Simulation summary

Calculations on a Hf atom (in C4H12HfO4; bonded to 4 O, and to 2 Cl of the surface) of reacted Hf(OMe)4 (turned into C4H12Cl2HfO4 (with Cl2 from the slab, on Si)) on Si(100)-(2×1), with one Cl on each dimer atom (coverage 0.85 per nm²) with r²SCAN+rVV10 (remark: other products may be lower) yield a smallest bond length d(Hf–O) of 1.89 Å, a longest Hf–O bond length of 2.41 Å, a shortest Hf–Cl bond length to the surface of 2.38 Å, a d$_{max}$(Hf–Cl_surf) of 2.50 Å and a height above the topmost non-hydrogen atom of the adsorbate-free surface of 1.1 Å.

With DFT (PBEsol), we obtain for vanadium (V, which isn't a vacancy) on Ta's site in Ta in Im-3m (remark: this method missed its lab check) a relaxation volume ΔV$_{rel}$ of -4.2 Å³, a formation energy sensitivity to equibiaxial tensile strain in the (110) plane, ∂E$_{form}$/∂ε of 52 meV/% and a strain derivative of the defect formation energy under uniaxial tension along [100] of 14 meV/%.

With ωB97M-V without VV10//ωB97X-D3(BJ), we obtain for gaseous IrCl2(OH) (name: dichloro(hydroxo)iridium) (remark: a ground state's spin is unsure) a net dipole moment of 2.00 D.

With r²SCAN+rVV10//rev-vdW-DF2, we obtain for BHF$_2$ on Mo(321) (remark: the same calculation in rev-vdW-DF2 missed its lab check) an energy of adsorption (negative = exothermic) of -1.41 eV and an E$_{form}$ (ref. HF(g), BH$_3$(g), H$_2$(g)) of -4.42 eV.

Calculations on an In atom (with a share of the trapped electrons; neighbours O at 2.08, 2.15, 2.16, 2.23 and 2.30 Å; nearest metal In at 2.72 Å; 5.31 Å from the defect) at interstitial H (charge -1; as a hydroxyl; nearest metals Ga at 2.4 Å, In at 2.5 Å, In at 2.8 Å, Ga at 2.9 Å and Ga at 3.0 Å) in non-crystalline In-Ga oxide of metal composition In:Ga = 1:2 with DFT (r2SCAN) (remark: not checked against measurements; a learned potential made the glass; it may ionize in a larger cell; metals trap two of the electrons, and in HSE06 such forms are almost never as stable as charge +1; without the cell's charged background, about 0.2 eV higher per unit of positive charge; with the core hole its sign may differ) yield an initial-state In 1s core-level shift (CLS) from the mean In binding energy in the defect-free film of -0.51 eV and an In 1s BE shift (initial state only, same atom, defective minus pristine) of -0.35 eV.

Calculations on tetragonal (P42/nmc) Hf0.5Zr0.5O2 with Y on 6.25% of the cation sites, Ti on 3.12% of the cation sites and compensating vacancies on 1.56% of the O sites (stress-free, one quasi-random Zr15Hf14Y2TiO63 cell) with r²SCAN+rVV10 yield a mean atomic charge of Y from Bader analysis of 2.26 e, a mean atomic charge of Hf from Bader analysis of 2.74 e, a mean atomic charge of Zr from Bader analysis of 2.69 e, a mean atomic charge of Ti from Bader analysis of 2.32 e and a mean atomic charge of O from Bader analysis of -1.36 e.

With optB88-vdW//rev-vdW-DF2, we obtain for CH$_3$ adsorbed on the Ir(111) surface precovered with 13.6 × 10^14 F atoms/cm² (1.03 nm² cell) (remark: the same calculation in rev-vdW-DF2 missed its lab check on clean surfaces) an energy of adsorption (negative = exothermic) of -2.45 eV and a shift in adsorption energy vs. the clean surface (positive if weaker) of -0.26 eV.

With ωB97X-D3(BJ), we obtain for gaseous TaCl4(NC4H8) (name: tetrachloro(pyrrolidino)tantalum) a maximum bond angle θ(Cl-Ta-N) of 111 deg.

Calculations on Ru(CH3C(O)CC(CH3)O)(acac)2 adsorbed on Al-terminated RuAl(100) (acac: acetylacetonate) with rev-vdW-DF2 (remark: close to its periodic image, so may depend on the cell's size) yield an adsorbate Ru–C bond length of 2.16 Å.

With r²SCAN+rVV10, we obtain for the ligand transfer F* + Hhfac → hfac* + HF, which hands hfac to a top Y atom (originally bonded to 8 F) on YF$_3$ (010) (1.66 nm² cell) (remark: this method missed its lab check on barriers) an activation energy E$_a$, referenced to the adsorbed state of 0.69 eV, a TS energy relative to separated reactants of -0.58 eV and a reverse activation barrier relative to the adsorbed products of 0.11 eV.

With LAK on r²SCAN geometries, we obtain for an O atom (bonded to 4 In; 3.16 Å from the defect) at interstitial H (charge +1; as a hydroxyl; nearest metals In at 2.5 Å, In at 2.6 Å, In at 2.7 Å, In at 2.9 Å and In at 3.0 Å) in non-crystalline In-Zn oxide of metal composition In:Zn = 5:1 (remark: such values missed their lab check; a learned potential made the glass; the sign means little, as η is near 1) an oxygen-17 quadrupolar coupling C_Q of 3.17 MHz.

With ωB97X-D3(BJ), we obtain for the reactant complex of the gas-phase oxidative addition Ru(tmm)(CO)2 + SiH2Cl2 → RuH(SiHCl2)(tmm)(CO)2 (singlet; tmm: trimethylenemethane) an entropy change from the isolated reactants at 298 K and 1 bar of -166.4 J/(mol K), an internuclear distance R(Ru–Cl) of the additional bond between the two reactant fragments of 2.52 Å, a bond order (Mayer) of the additional Ru···Cl bonding interaction between the reactants of 0.36 and a Hirshfeld group charge Q of the atoms originating from the first reactant of -0.10 e.

Calculations on the solution-phase reaction HBr + In(OH)$_2$(PH$_2$)(H$_2$O) → PH$_3$ + InBr(OH)$_2$(H$_2$O) (solvent: water) (undissociated molecules at 1 mol/L in pure water, no explicit solvent) with r²SCAN-D4/SMD//B3LYP-D4 (remark: checked against only a few measurements) yield a change in Gibbs energy on reaction at 25 °C of -78.4 kJ/mol.

Calculations on interstitial Cl diffusion in NiSi in Pnma (at rest Cl takes a site of Si and pushes that atom out, in the fastest direction, along [010]) with r²SCAN+rVV10 + harmonic transition-state theory on rescaled r²SCAN geometries and vibrations (remark: not checked against measurements; the small cell strains the interstitial, raising its energy; the small cell strains the saddle, raising its energy; one saddle of the network is mostly a move of host atoms, with an assumed prefactor; an unconverged hop may be higher; a lower path may have been missed; most of the impurity would be trapped at vacancies, so a measured diffusivity would be lower; reaching this path from the most stable site may cost more) yield a log10 of the diffusion coefficient in m²/s at 100 °C of -29.0, a log10 of the diffusion coefficient in m²/s at 400 °C of -19.0, a log10 of the diffusion coefficient in m²/s at 800 °C of -14.4, an activation energy for diffusion from the Arrhenius slope at 400 °C of 1.65 eV and a log10 of the diffusion pre-exponential factor D$_0$ (m²/s) at 400 °C of -6.6.

With RPBE on rescaled r²SCAN geometries, we obtain for the Mg-S pair (Mg on Cu's site and S on Cu's site) in Cu in Fm$\bar{3}$m (108-site supercell) (remark: not checked against measurements; only an order of magnitude, with no vibrational entropy) a log₁₀ K$_{eq}$ for the pairing reaction X + Y ⇌ XY at 100 °C (dilute limit, concentrations normalized per host atom) of 3.5 and a log₁₀ K$_{eq}$ for the pairing reaction X + Y ⇌ XY at 400 °C (dilute limit, concentrations normalized per host atom) of 2.5.

With DFT (r2SCAN), we obtain for a Ga atom (neighbours O at 1.80, 1.84 and 1.87 Å; nearest metal Zn at 2.89 Å; 1.73 Å from the defect) with the most spin in its sphere at an O vacancy (charge +1; the missing O was bonded to 2 Ga and 1 Zn; nearest metals Ga at 1.7 Å, Zn at 1.9 Å, Zn at 2.5 Å, Ga at 3.2 Å and Zn at 3.6 Å) in non-crystalline Ga-Zn oxide of metal composition Ga:Zn = 1:2 (remark: not checked against measurements; a learned potential made the glass; this method's Ga and In couplings were 30 to 70% too small in two measured radicals; the isotropic part lacks core polarization; this form is never the stable one in HSE06) an isotropic hyperfine coupling a$_{iso}$ of gallium-69 of 1353 MHz, a ⁶⁹Ga principal hyperfine coupling (smallest in magnitude) of 1289 MHz, an intermediate-magnitude principal value of the ⁶⁹Ga hyperfine tensor of 1290 MHz and a largest-magnitude principal component of the gallium-69 hyperfine interaction of 1480 MHz.

Calculations on tricarbonyl(trimethylenemethane)ruthenium adsorbed on a full inhibitor layer of bis(dimethylamino)dimethylsilane (bound by SiMe2(NMe2)2 + H* → SiC4H12N* + C2H7N; 1.7 per nm²) on amorphous HfO$_2$ with 6.7 OH/nm² (1.19 nm² cell, gas at 10 Pa) with transition-state theory on r²SCAN+rVV10 (remark: not checked against measurements; one patch of a glass that a learned potential made; with estimated vibrations) yield a log10 of the equilibrium fractional coverage by the intact molecule at 250 °C, ignoring reactions of -9.3.

Calculations on the reaction butanal → C4H7O* + H* (by C-H scission) on bare Co(0001) slab (0.84 nm² cell, gas at 10 Pa) with transition-state theory on rev-vdW-DF2//r²SCAN+rVV10 (remark: this method missed its lab check on sticking probabilities; assumes that the H is carried off) yield a log10 of net reaction events per site per second at 150 °C, disregarding competing reactions of 4.5, a log10 of net reaction events per site per second at 250 °C, disregarding competing reactions of 4.4, a log10 of net reaction events per site per second at 350 °C, disregarding competing reactions of 4.4 and a log10 of net reaction events per site per second at 450 °C, disregarding competing reactions of 4.3.

Calculations on a surface O atom (bonded to Si, and to Al of the adsorbate; 0.4 Å below the adsorbate-free surface's top heavy atom) beside reacted AlMe3 (split into C2H6Al (on F and O) and CH3 (on Si)) on amorphous SiO$_2$ with a surface fluorine density of 4.1 nm⁻² (coverage 0.69 per nm²) with HSE06 ΔSCF on r²SCAN+rVV10 geometries (remark: its lab check passed, but had no case like this; one small patch, and a learned potential made the glass; the surface is metastable, as it has a lower form; other products may be lower) yield an O 1s BE (vs. E$_{vac}$ of the adsorbate-free surface, one-point calibration to experiment) of 537.60 eV and an E$_B$(O 1s) − E$_B$(substrate O 1s) of -1.20 eV.

Calculations on gaseous ZrH2F (name: fluorodihydridozirconium) with ωB97M-V//ωB97X-D3(BJ) (remark: not checked against measurements) yield a vertical IE of 7.81 eV, an IE_ad of 7.51 eV and a vertical first electron affinity of 0.57 eV.

Calculations on a near-interface V_N in a pseudomorphic Al$_{0.25}$Ga$_{0.75}$N/GaN(0001) heterostructure (1.0 Å into the Al0.25Ga0.75N from interface 1, the Ga face, (0001), of GaN against Al0.25Ga0.75N, total charge +2, reaction: H in the N vacancy → the vacancy + H on a nearby anion) with HISS (remark: one path at one site in one model; not checked against measurements) yield an E$_a$ (forward) of 2.64 eV.

With B2GP-PLYP-D3(BJ)//ωB97X-D3(BJ), we obtain for the gas-phase dissociation W(CO)4(NCMe) → W(CO)3(NCMe) + CO (NCMe: acetonitrile) (remark: not checked against measurements) a 0 K bond dissociation energy of 1.92 eV.

Calculations on an O atom (bonded to 2 In, 1 Ga and 1 Zn; 3.52 Å from the defect) at an O vacancy (charge +2; the missing O was bonded to 2 In, 1 Ga and 1 Zn; nearest metals Zn at 1.9 Å, In at 2.3 Å, In at 2.5 Å, Ga at 2.5 Å and Ga at 3.6 Å) in non-crystalline In–Ga–Zn oxide with [In]:[Ga]:[Zn] = 10:1:1 with LAK on r²SCAN geometries (remark: such values missed their lab check; a learned potential made the glass) yield an oxygen-17 quadrupolar coupling C_Q of 2.64 MHz.

Calculations on hexagonal WC in P$\bar{6}$m2 (r2SCAN structure) with DFT (PBEsol) yield an areal ballistic conductance for transport normal to the (0001) plane of 0.244 ×10¹⁵ S/m², an areal ballistic conductance for transport normal to the (10$\bar{1}$0) plane of 0.300 ×10¹⁵ S/m², an areal ballistic conductance for transport normal to the (11$\bar{2}$0) plane of 0.300 ×10¹⁵ S/m² and an areal ballistic conductance for transport normal to the (10$\bar{1}$1) plane of 0.303 ×10¹⁵ S/m².

With a collision-limit estimate on CCSD(T)//PBE0-D3(BJ) with Lindemann falloff, we obtain for the gas-phase reaction SiI4 → SiI3 + I (remark: not checked against measurements) a decadic logarithm of the maximum rate coefficient in s⁻¹ at 300 °C in 100 Pa of N$_2$ of -9.0.

Calculations on the gas-phase dissociative ionization e⁻ + MoFCl → MoF + Cl⁺ + 2 e⁻ with B2GP-PLYP-D3(BJ)//ωB97X-D3(BJ) (remark: not checked against measurements) yield a thermochemical reaction threshold ΔE(0 K) of 16.99 eV.

With LC-ωPBE-D3(BJ)/SMD//B3LYP-D4, we obtain for water-induced Si–Ge bond scission in aqueous Si(GeH$_3$)$_3$-GeH$_3$ (a molecular model of SiGe) (3 further explicit waters, in pure water, an alternative to the lowest path found, associative path) (remark: this method missed its lab check; ωB97M-V's barriers for Ge and SiGe are far above those from measured etch rates) an activation free energy at 25 °C (largest rise from the reactants or any earlier minimum) of 158.2 kJ/mol.

With r²SCAN+rVV10, we obtain for the reaction O-[C4H12NSi]* + TiCl4 → O-TiCl3* + [C4H12NSi]Cl* at a full inhibitor layer of bis(dimethylamino)dimethylsilane (bound by SiMe2(NMe2)2 + H* → SiC4H12N* + C2H7N; 2.0 per nm²), less one molecule per cell, on amorphous TiO$_2$ with 4.1 OH/nm² (1.46 nm² cell) (remark: one patch of a glass that a learned potential made) a d(Si–Cl) of the reacting pair at the TS of 2.33 Å, a d(Ti–O) of the reacting pair at the TS of 1.89 Å, a d(Si–O) of the reacting pair at the TS of 2.00 Å and a d(Ti–Cl) of the reacting pair at the TS of 2.52 Å.

Calculations on an O atom (bonded to 2 In and 1 Ga; to 2 In and 2 Ga without the defect; 3.48 Å from the defect) at interstitial H (charge +1; as a hydroxyl; nearest metals In at 2.7 Å, In at 2.7 Å, In at 2.8 Å, In at 3.2 Å and Ga at 3.4 Å) in non-crystalline In–Ga–Zn oxide with [In]:[Ga]:[Zn] = 2:1:1 with DFT (r2SCAN) (remark: such values missed their lab check; a learned potential made the glass; the sign means little, as η is near 1) yield an oxygen-17 quadrupolar coupling C_Q of -3.94 MHz and an electric-field-gradient (EFG) asymmetry η of 1.

With r²SCAN+rVV10, we obtain for the removal of one surface atom as SiH(g) on Si$_{0.5}$Ge$_{0.5}$(100)-(2×1):H surface (one H on each dimer atom) with 13.1 O per nm² then adsorbed (1.23 nm² cell) (remark: not checked against measurements; a rebuilt layer, which a real surface needn't reach; an upper bound; one random arrangement of the alloy) a minimum removal energy over the sites sampled, any ligands coming from the surface of 5.89 eV.

With ωB97M-V without VV10//ωB97X-D3(BJ), we obtain for gaseous BrCl (name: bromine monochloride) (remark: not checked against measurements) a mean electronic polarisability at zero frequency of 5.63 Å³.

Calculations on the product complex of the gas-phase ligand exchange Ni(acac)2 + AlCl3 → Ni(acac)Cl + Al(acac)Cl2 (triplet; acac: acetylacetonate) with ωB97X-D3(BJ) yield a nickel–oxygen distance for the bond that the reaction cleaves of 3.50 Å, a Mayer bond order of the Ni–O bond broken in the reaction of 0.00, an aluminum–chlorine distance for the bond that the reaction cleaves of 4.16 Å, a Mayer bond order of the Al–Cl bond broken in the reaction of 0.00, a Ni–Cl distance (bond formed in the reaction) of 2.19 Å and a Mayer bond order of the new Ni–Cl bond made by the reaction of 0.84.